{"formula": "rock-salt BaSe", "sg": "Fm-3m", "xc": "LDA", "polycrystalline P-wave velocity [km s⁻¹]": 3.828, "S-wave velocity of the polycrystalline material [km s⁻¹]": 2.152, "Debye temperature Θ_D from the average sound velocity [K]": 219.6}